Computed values

| Compound | Space group | System | Functional | Remark | Surface energy per unit area [J/m^2] |
|---|---|---|---|---|---|
| Sr4Ag | Fdd2 | (010) surface, 3.8 Å film | HSE06 | doubtful: it includes the strain energy of another functional's geometry | 0.50 |
| PtNi3 | I4/mmm | (100) slab, d_slab = 9.0 Å | r2SCAN | - | 2.39 |
| FeCo2Pt5Ni2 | P2/m | (110) surface, 4.6 Å film | EAM (force field) | - | 2.72 |
| Y2Pt | Pnma | (001) slab, d_slab = 13.1 Å | PBEsol | - | 1.09 |